Simulation summary

Compound & Symmetry & Method & Density [g/cm³] & Energy above competing phases [meV/atom] & Cohesive energy [eV/atom] & States at Fermi level [per eV per atom] \\
\hline
Bi4Pb3Pd3 & P4/m & r2SCAN & 11.24 & 15 & 3.17 & 0.48 \\